Li9Bi2Sb [Immm], (001) slab, film 7.0 angstroms in thickness; PBEsol; CBM depth below vacuum: 3.6 eV
InGaS2 [P-3m1], sheet, 1 layer; HSE06@PBE (remark: doubtful); CBM depth below vacuum: 3.8 eV
NaSnN [P63mc], (11-20) slab, film 5.0 angstroms in thickness; vdW-DF-C09; CBM depth below vacuum: 1.9 eV
CdBiO2Cl [P21/m], free-standing 2D crystal, 2-layer stack; PBE+D3; CBM depth below vacuum: 3.8 eV
GaAlP2 [P3m1], (11-20) surface, 3.9 Å film; PBE0@PBE; CBM depth below vacuum: 3.1 eV
ordered BeCd0.5Zn0.5Te1.5Se0.5 [Cm], (010) slab, film 4.1 angstroms in thickness; HSE06@PBE; CBM depth below vacuum: 2.6 eV
ordered Ge0.5Si0.5CrTe3 [R3], free-standing 2D crystal, 1-layer-thick film; r2SCAN; CBM depth below vacuum: 4.5 eV
ordered InSe0.5S0.5 [Pm], free-standing 2D crystal, 2-layer stack; r²SCAN+rVV10; CBM depth below vacuum: 4.5 eV
Hf2TiS3Se3 [Cm], sheet, 1 layer; LDA; CBM depth below vacuum: 5.7 eV
B3 AlAs, (110) slab, film 4.1 angstroms in thickness; HSE06; CBM depth below vacuum: 3.5 eV; vs measured: AlAs (zincblende, F-43m): electron affinity 3.5 eV (298 K)
rhombohedral GeTe, (11-20) slab, film 6.2 angstroms in thickness; RPBE; CBM depth below vacuum: 4.0 eV; vs measured: GeTe (R3m): electron affinity 4.2 eV (2e+20 carriers per cm³, from Al-Al2O3-GeTe junction, tunnelling)
Zr3S4Se2, sheet; LDA; CBM depth below vacuum: 5.5 eV
Sc2Ge2S5 [P-3m1], sheet, 1 layer; LDA; CBM depth below vacuum: 5.3 eV
ZrS2, neutral Zr vacancy in a sheet, 36-atom cell; LDA; CBM depth below vacuum: 5.5 eV
3R-MoS2 [R3m], sheet, 1 layer; PBE+D3(BJ); CBM depth below vacuum: 4.1 eV; vs measured: MoS2 (P63/mmc): electron affinity 4 eV
Zn3SSe2 [P63mc], (10-10) slab, film 6.9 angstroms in thickness; RPBE; CBM depth below vacuum: 3.8 eV
Al3As2Sb [P3m1], (11-20) slab, film 4.1 angstroms in thickness; PBEsol; CBM depth below vacuum: 3.8 eV
A-type La2O3, (0001) slab, film 6.0 angstroms in thickness; PBEsol; CBM depth below vacuum: 1.7 eV; vs measured: La2O3 (P-3m1): electron affinity 1.9 eV
SiO2, slab cut parallel to the (0001) plane, ~9 Å thick, outermost O replaced by Se; WC; CBM depth below vacuum: 4.1 eV
As2SSe2 [Cm], free-standing 2D crystal, 1-layer-thick film; HSE06@PBE (remark: doubtful); CBM depth below vacuum: 4.0 eV
ordered Hf0.5Ti0.5O2 [C2/m], (100) slab, film 18.1 angstroms in thickness; WC; CBM depth below vacuum: 3.7 eV
scheelite-type CaZnF4, (001) slab, film 5.6 angstroms in thickness; PBE; CBM depth below vacuum: 3.2 eV
PbHgTe2 [R3m], free-standing 2D crystal, 3-layer stack; PBE+D3(BJ) (remark: doubtful); CBM depth below vacuum: 4.7 eV
ZnTe [F-43m], (110) surface, 6.6 Å film; RPBE+D3(BJ); CBM depth below vacuum: 3.4 eV; vs measured: ZnTe (F-43m): electron affinity 3.5 eV (300 K)
alpha-Ge, (001) slab, H-terminated 18.7 Å slab; PBEsol; CBM depth below vacuum: 3.8 eV
TiO2, slab cut parallel to the (100) plane, ca. 9 Å thick; PBE; CBM depth below vacuum: 5.3 eV
SnSi2Ge3 [Pmn21], (100) slab, H-terminated 8.1 Å slab; PBEsol; CBM depth below vacuum: 3.5 eV
anhydrite (CaSO4), (100) slab, film 3.5 angstroms in thickness; LDA; CBM depth below vacuum: 2.3 eV
CsI [Fm-3m], (001) slab, film 15.3 angstroms in thickness; PBE; CBM depth below vacuum: 1.5 eV; vs measured: CsI (Pm-3m): electron affinity 0.1 eV
AlInGa4As6 [Cm], (010) slab, film 18.2 angstroms in thickness; LDA; CBM depth below vacuum: 4.3 eV
ferroelectric LiNbO3 [R3c], (11-20) slab, film 7.7 angstroms in thickness; PBE; CBM depth below vacuum: 4.4 eV; vs measured: LiNbO3 (R3c): electron affinity 1.5 eV
thorite (ThSiO4), (110) slab, film 10.1 angstroms in thickness; LDA; CBM depth below vacuum: 3.2 eV